WMoSe<sub>4</sub> in Pmma; PBE+D3(BJ); volume 19.8 Å³/atom